Calculated properties

At the HSE06 level, Na3LiAu4Br8 (R-3m) (remark: doubtful: it includes the strain energy of another functional's geometry) shows an energy of mixing from LiAuBr2 and NaAuBr2 in the R-3m structure of 4.435 meV/atom.